Calculated properties

Task: estimate the PET-MAD-S 1.6 (machine-learned potential) result for CdHgAsCl in R3m, No. 160.
Answer: V/N 30 Å³ per atom